Formula & Symmetry & Case & Functional & Remark & Result \\
\hline
VW$_{2}$GeSi$_{5}$ (010) surface & Fmm2 & 20.4 Å thick & DFT-HSE06 & - & average DOS within approximately ±0.2 eV of the Fermi level 0.317 states/eV per atom \\
Co3AsO8 & R-3m & neutral As vacancy, 48-atom cell & DFT-r2SCAN & - & average DOS within approximately ±0.4 eV of the Fermi level 0.321 states/eV per atom; spin polarisation in the vicinity of the Fermi level -88.70 %; net μ$_{spin}$ per cell 13 Bohr magnetons; largest on-site spin moment 0.689 Bohr magnetons \\
ScInO$_{3}$ & R3 & neutral O monovacancy (V$_{O}$) (site 1 of 2), 40-atom simulation cell & DFT-HSE06 & - & calculated largest E$_{g}$ near the Fermi energy 2.783 eV; calculated energy gap between occupied and unoccupied states 2.783 eV \\
beta-NbPt$_{3}$ & - & substitutional Ag on the Nb site (Ag$_{Nb}$) (site 2 of 2), 1 of 8 replaced & r2SCAN+SOC & doubtful: it includes the strain energy of another functional's geometry & energy of substitution 2.9 eV \\